Calculated properties

r²SCAN+U run on BiCr2TiO8 (space group #65) finished: Fermi-level density of states = 0.19 per eV per atom
r²SCAN run on Cu2SnSeS2 (space group Cmc21) finished: Fermi-level density of states = 0.004 per eV per atom
r²SCAN run on Ba3Au4Sn4 (space group #71) finished: Fermi-level density of states = 0.57 per eV per atom
r²SCAN run on CaMg4Pd2 (space group P42/mnm) finished: Fermi-level density of states = 0.43 per eV per atom
r²SCAN run on Ba2IrPdGe (space group P4/nmm) finished: Fermi-level density of states = 0.31 per eV per atom
r²SCAN run on FePdP6 (space group #12) finished: Fermi-level density of states = 0.045 per eV per atom
r²SCAN run on Sc8Ag2In (space group C2/m) finished: Fermi-level density of states = 0.75 per eV per atom
r²SCAN run on BaRh2AsP (space group #107) finished: Fermi-level density of states = 0.67 per eV per atom
r²SCAN run on Sc2Rh (space group I4/mcm) finished: Fermi-level density of states = 1.01 per eV per atom
r²SCAN run on MgNi2Cu3 (space group P6/mmm) finished: Fermi-level density of states = 0.44 per eV per atom
r²SCAN run on Ca6Zn5In (space group #65) finished: Fermi-level density of states = 0.60 per eV per atom
r²SCAN run on LuNiB4 (space group #55) finished: Fermi-level density of states = 0.29 per eV per atom
r²SCAN run on Co5Ga3Ge2 (space group Cmcm) finished: Fermi-level density of states = 0.52 per eV per atom
r²SCAN run on CaSc2AlO (space group #123) finished: Fermi-level density of states = 0.49 per eV per atom
r²SCAN run on DyPd2Si2 (space group I4/mmm) finished: Fermi-level density of states = 0.42 per eV per atom
r²SCAN run on Ti4Ni2C (space group #227) finished: Fermi-level density of states = 0.87 per eV per atom
r²SCAN run on Ba2NiCuZn6 (space group #225) finished: Fermi-level density of states = 0.57 per eV per atom
r²SCAN run on UCoSn (space group #189) finished: Fermi-level density of states = 0.50 per eV per atom
r²SCAN run on LaIrSiN (space group #129) finished: Fermi-level density of states = 0.26 per eV per atom
r²SCAN run on Ba2ZnAl5 (space group #63) finished: Fermi-level density of states = 0.44 per eV per atom
r²SCAN run on Sc2Zn5Al (space group #38) finished: Fermi-level density of states = 0.43 per eV per atom
r²SCAN run on SrCu3Si2 (space group #12) finished: Fermi-level density of states = 0.40 per eV per atom
r²SCAN run on Zr6SiTe2 (space group #189) finished: Fermi-level density of states = 0.75 per eV per atom
r²SCAN run on La2Ag3Sn2 (space group #12) finished: Fermi-level density of states = 0.55 per eV per atom